| formula | space group | system | experiment | functional | calculated band gap [eV] |
|---|---|---|---|---|---|
| alpha-cristobalite SiO2 | P41212 | +2% uniaxial strain along [110], other dimensions held | unstrained SiO2 (phase not stated): band gap 9.0 eV (indirect) | DFT-PBE | 6.68 |